{"formula": "HfTaNb", "sg": "P3m1", "xc": "DFT (PBEsol)", "lowest optical phonon at the zone centre (negative if imaginary) [cm⁻¹]": 90.75}
{"formula": "Nb6Cr5Ni intermetallic", "sg": "Immm, orthorhombic", "case": "-3.6% uniaxial strain along [001]", "xc": "DFT (PBEsol)", "density of states within about 0.4 eV of the Fermi level [states/eV per atom]": 0.937, "energy relative to the unstrained cell [meV/atom]": 9.186, "uniaxial stress, positive in tension [GPa]": -5.926}